Calculated properties

UPS (space group P4/nmm), Br substitutional on S, dopant: Br, 25% / HSE06 / net spin moment of the cell: 10.11 μB / largest spin moment on one atom: 2.297 μB